formula & space group & functional & ΔEf [eV per atom] \\
\hline
TiTaW2 & Pmmm & PET-OMAD-S (machine-learned potential) & 0.0 \\